With r2SCAN+rVV10, we obtain for Ir3Pt4Cu2 [P-3m1, #164] a magnetic moment of 0.00 Bohr magnetons per atom.